Calculated properties

At the PBEsol level, tetragonal HfRbCsBr6 (I-4) shows a cell volume per atom of 34.0 Å3/atom.
At the MACE-MPA-0 (machine-learned potential) level, rhombohedral Al2In3N2Sb3 (R3m) shows a cell volume per atom of 24.8 Å3/atom.
At the PET-OMat-S (machine-learned potential) level, tetragonal Al2Cu4TiSc (P4/mmm) shows a cell volume per atom of 14.2 Å3/atom.
At the r2SCANh level, tetragonal ordered Sc0.75Ga0.25N (I4/mmm) (in the unit cell of Sc3InN4) shows a calculated E_gap of 1.67 eV.
At the PBEsol level, orthorhombic CdSbP (I2_12_12_1) shows a formation energy from the elements of 0.00 eV/atom.
According to PBEsol, rhombohedral GaHf2C (R-3m) (ε_[11-20] = +0.75%, uniaxial) (remark: without LO-TO splitting) has a highest Γ-point phonon frequency of 607 cm-1.
At the HSE06 level, InHCl (I4/mmm) shows a crystal density of 2.727 g/cc and a longest Cl–X distance (X = first-shell neighbor) of 3.201 Å.
At the LDA level, tetragonal AlCuNi2 (P4/mmm) shows a cell volume per atom of 10.8 Å3/atom.
According to LDA, tetragonal germanium(IV) selenide (I4/mcm) (in the unit cell of PbSe2) (remark: doubtful: differences from other cells or methods may come from unequal k-meshes, smearings or other settings) has a minimum optical phonon frequency ω_min at the Γ point (imaginary modes negative) of -104.5 cm-1.
At the PBEsol level, GaAlP2 (Pmm2) shows a S-wave velocity of the polycrystalline material of 3.896 km/s and a Θ_D (elastic) of 472.7 K.
According to SCAN, LaTaNbIr2 (I-4m2) has an electronic DOS in a window of about ±0.2 eV centered on the Fermi energy of 0.617 states/eV per atom.
According to LDA, ZrTi2Te6 (P-31m) has an electronic DOS in a window of about ±0.2 eV centered on the Fermi energy of 0.455 states/eV per atom.
At the r2SCAN level, SnGe (F-43m) (at 2 GPa) shows a unit-cell parameter a of 6.059 Å, a crystal density of 5.713 g/cc, an average nearest-neighbor distance ⟨d_NN⟩ of 2.624 Å, a shortest center-to-vertex distance in the Sn coordination polyhedron of 2.624 Å, a longest Sn–X distance (X = first-shell neighbor) of 2.624 Å and a (V − V_0)/V_0 of -3.297 %.
At the r2SCAN level, monoclinic AgNiO2 (P2/m) shows an electronic DOS in a window of about ±0.4 eV centered on the Fermi energy of 0.323 states/eV per atom and a Γ-point frequency of the computational cell's topmost phonon branch of 661.8 cm-1.
According to LDA, tetragonal Al2CuLiS4 (I-4) (in the unit cell of LiCuAl2Se4) has a minimum optical phonon frequency ω_min at the Γ point (imaginary modes negative) of 88.77 cm-1, a ⟨ε_∞⟩ of 5.573, a directionally averaged long-wavelength refractive index of 2.361 and an optical anisotropy Δn (n_e − n_o) of -0.018.
According to PBEsol, GaBiTe2 (R-3m) has a minimum optical phonon frequency ω_min at the Γ point (imaginary modes negative) of 45.83 cm-1, a reflectivity R(λ = 589 nm) of 76.71 %, a 589 nm refractive index of 3.251, a 589 nm extinction coefficient of 6.145, a 193 nm refractive index of 1.475 and a 193 nm extinction coefficient of 2.107.
According to HSE06, orthorhombic Pt4VMnNb2 (Cmmm) has an electronic DOS in a window of about ±0.2 eV centered on the Fermi energy of 0.403 states/eV per atom, a near-E_F spin polarization of -19.59 % and a highest spin magnetic moment among all atomic sites of 4.146 Bohr magnetons.
According to LDA, monoclinic IrV4 (C2/m) has an electronic DOS in a window of about ±0.2 eV centered on the Fermi energy of 0.729 states/eV per atom.
At the PET-OMAD-S (machine-learned potential) level, tetragonal Cu2VTiGe4 (P4mm) shows a Voigt–Reuss–Hill shear modulus of 65.57 GPa, a VRH-averaged elastic modulus E of 168.2 GPa, a c11 of 194.1 GPa, a c12 of 114.5 GPa, a c13 of 93.90 GPa and a c33 of 173.0 GPa.
At the N12 level, tetragonal SnNi6As (P4/mmm) shows a formation energy from the elements of -0.34 eV/atom.
According to HSE06, rhombohedral Ni3CoLu2 (R-3m) has a net magnetization of 0.29 μ_B/atom.
According to HSE06, cubic AgPdSrBa (F-43m) has a cell volume per atom of 30.4 Å3/atom.
At the optB88-vdW level, InSbTe4 (C2/m) shows a cell volume per atom of 32.7 Å3/atom.
According to MS2, trigonal CuNiAs2 (P-3m1) has an electronic DOS in a window of about ±0.2 eV centered on the Fermi energy of 0.350 states/eV per atom and an average band velocity magnitude at E_F of 7.067 10⁵ m/s.